pristine m-ZrO<sub>2</sub>(001), ordered monolayer of the carboxylic acid C5H10O2 (R-COOH → RCOO* + H*, R = butyl, H* on a surface anion), 3.73 molecules per nm², 1 per cell
functional: BEEF-vdW on rev-vdW-DF2 geometries
remark: this kind of calculation missed its lab check; such changes were mostly too negative; the surface may rebuild to a lower form; includes a rearrangement of the surface
surface-dipole contribution to the work function change on coating (vacuum-level step, no band bending): -1.45 eV

Ir(111) (clean surface), ordered monolayer of the phosphonic acid C12H24F3O3P (R-PO(OH)2 → RPO3H* + ½ H2, R = 12,12,12-trifluorododecyl), 3.93 molecules per nm², 1 per cell
functional: optB88-vdW on rev-vdW-DF2 geometries
remark: this kind of calculation missed its lab check; such changes were mostly too negative; noisy by about 0.05 eV
WF shift vs. uncoated substrate: -1.04 eV

Rh(111) (clean surface), ordered monolayer of the phosphonic acid C7H9O3P (R-PO(OH)2 → RPO3H* + ½ H2, R = benzyl), 4.6 molecules per nm², 2 per cell
functional: rev-vdW-DF2
remark: this kind of calculation missed its lab check; such changes were mostly too negative
WF shift vs. uncoated substrate: -1.87 eV

bare tetragonal SrTiO3(001), SrO-ended, ordered monolayer of the carboxylic acid C7H6O2 (R-COOH → RCOO* + H*, R = phenyl, H* on a surface anion), 3.3 molecules per nm², 1 per cell
functional: optB88-vdW on rev-vdW-DF2 geometries
remark: this kind of calculation missed its lab check; such changes were mostly too negative
surface-dipole contribution to the work function change on coating (vacuum-level step, no band bending): 1.34 eV

Al(111) (clean surface), ordered monolayer of the thiol C11H24S (R-SH → RS* + ½ H2, R = undecyl), 3.63 molecules per nm², 1 per cell
functional: optB88-vdW on rev-vdW-DF2 geometries
remark: this kind of calculation missed its lab check; such changes were mostly too negative; noisy by about 0.05 eV; a thicker slab binds a little more weakly
WF shift vs. uncoated substrate: -0.78 eV